DFT results

BaPb3 (R-3m), +1.6% biaxial strain in the (0001) plane, other dimensions held
functional: PET-OMat-S (machine-learned potential)
energy relative to the unstrained structure: 3.475 meV per atom
average in-plane stress (tensile positive): 0.905 GPa

MnNiP (P4/nmm, No. 129)
functional: HSE06 hybrid DFT
net magnetic moment μ: 1.03 μB/atom